Crystal & Space group & Functional & Remark & top zone-centre optical mode [cm-1] \\
\hline
CaRhO$_{6}$I & P312 & PBEsol & without LO-TO splitting & 655 \\
Zr$_{3}$TiO & Pm$\bar{3}$m & HISS & without LO-TO splitting & 502 \\